formula; space group; case; theory; remark; result
Fm-3m ScAs(100) on P4/nmm WO3(001); -; -; r²SCAN+rVV10; -; "minimum distance across the interface d_min 2.06 Å; interfacial dipole -2.17 eV"
hexagonal BN (0001)/hexagonal MoS₂ (0001) junction; -; -; r²SCAN+rVV10; -; "work of interfacial separation 0.371 J m⁻²; minimum distance across the interface d_min 3.22 Å; interfacial dipole -0.210 eV"
Fm-3m Pt(110) on C2/m Ga2O3(100); -; -; r²SCAN+rVV10; -; "minimum distance across the interface d_min 2.27 Å; interfacial dipole 0.738 eV"
SnO₂ (101)/Nb₂O₅ (100) interface; -; -; r²SCAN+rVV10 with HSE06 band edges; -; "hole barrier from SnO₂ into Nb₂O₅ 0.00485 eV; electron barrier from Nb₂O₅ into SnO₂ -1.25 eV"
In (101)/monolayer MoS₂ contact; -; -; r²SCAN+rVV10; -; "unrelaxed separation energy per unit area 0.454 J m⁻²; interlayer distance 3.13 Å; work function Φ of the contact 3.92 eV; E_vac(with sheet) − E_vac(without sheet) 0.575 eV"
ScS (100)/CrB (010) junction; -; -; r²SCAN+rVV10; -; "work of interfacial separation 2.40 J m⁻²; minimum distance across the interface d_min 2.33 Å; contact potential difference Φ(ScS) − Φ(CrB) -1.55 eV"
Al1 Ni1 Y1; P6̄2m; partner: Mg(0001); PBEsol; -; work of adhesion to Mg(0001) (PBEsol) 1.86 J m⁻²
NdOCl (001)/GaP (100) interface, fit 2; -; -; r²SCAN+rVV10 with HSE06 band edges; 4f levels left out; "hole barrier from NdOCl into GaP -2.84 eV; electron barrier from GaP into NdOCl 0.888 eV"
Ag–Fe bimetal interface; -; -; r2SCAN; -; "interfacial energy 0.935 J m⁻²; ideal work of adhesion 2.50 J m⁻²"
KCl (100)/LaP (100) junction, fit 2; -; -; r²SCAN+rVV10; -; "work of interfacial separation 0.273 J m⁻²; minimum distance across the interface d_min 3.24 Å; interfacial dipole -0.660 eV"
Fm-3m TiN(100) on I41/amd HfSiO4(110); -; -; r²SCAN+rVV10 with HSE06 band edges; this method failed a lab check: a barrier's change between two metals on one substrate; "barrier height ΦBn 1.75 eV; barrier height ΦBp 5.54 eV"
GaF₃ (101̄4)/P₂O₅ (100) interface; -; -; r²SCAN+rVV10 with HSE06 band edges; -; "hole barrier from GaF₃ into P₂O₅ -1.39 eV; electron barrier from P₂O₅ into GaF₃ -1.24 eV"
P42/mnm TaO2(100) on Fm-3m CaO(100); -; -; r²SCAN+rVV10; -; "minimum distance across the interface d_min 2.46 Å; interfacial dipole 0.343 eV"
ScSb (100)/SnO₂ (110) junction; -; -; r²SCAN+rVV10; -; "minimum distance across the interface d_min 1.99 Å; interfacial dipole -1.48 eV"
Fe3 Ge1 Mn2; P6₃/mmc; -; r2SCAN; -; E_f -0.02 eV/atom
CuAu₃ (111)/WSe₂ (0001) junction; -; -; r²SCAN+rVV10; this method failed a lab check: work of separation; work of interfacial separation 0.684 J m⁻²
MgO (100) covered by TiSi₂ (111) (Fddd); -; -; r²SCAN+rVV10 with HSE06 band edges; this method failed a lab check: a barrier's change between two metals on one substrate; "barrier height ΦBn 3.38 eV; barrier height ΦBp 3.31 eV"
MgS (100)/Ta₃I₇ (001) junction; -; -; r²SCAN+rVV10; -; "work of interfacial separation 0.196 J m⁻²; minimum distance across the interface d_min 3.10 Å; interfacial dipole 0.359 eV"
BaSe (100)/BaMg₂Sb₂ (101̄1) junction; -; -; r²SCAN+rVV10; -; "work of interfacial separation 0.717 J m⁻²; minimum distance across the interface d_min 2.68 Å; interfacial dipole -0.761 eV"
NbB₂ (101̄1)/In (101) junction; -; -; r²SCAN+rVV10; -; "work of interfacial separation 1.69 J m⁻²; minimum distance across the interface d_min 2.41 Å; contact potential difference Φ(NbB₂) − Φ(In) 0.413 eV"
Fm-3m NaCl(100) on P-3m1 CaZn2As2(10-11); -; -; r²SCAN+rVV10; -; "work of interfacial separation 0.410 J m⁻²; minimum distance across the interface d_min 2.66 Å; interfacial dipole -1.03 eV"
P-4m2 HgCdTe2(100) [zincblende (110)] on Cmc21 Sr2Nb2O7(010); -; -; r²SCAN+rVV10 with HSE06 band edges; -; "hole barrier from HgCdTe₂ into Sr₂Nb₂O₇ 2.35 eV; electron barrier from Sr₂Nb₂O₇ into HgCdTe₂ -1.27 eV"
Fm-3m NaCl(100) on Cmcm InVO4(011); -; -; r²SCAN+rVV10 with HSE06 band edges; -; "hole barrier from NaCl into InVO₄ 0.123 eV; electron barrier from InVO₄ into NaCl 2.16 eV"
InGaP₂ (100) [zincblende (110)]/ZnIn₂Se₄ (100) interface; -; -; r²SCAN+rVV10 with HSE06 band edges; -; "hole barrier from InGaP₂ into ZnIn₂Se₄ 1.06 eV; electron barrier from ZnIn₂Se₄ into InGaP₂ 1.03 eV"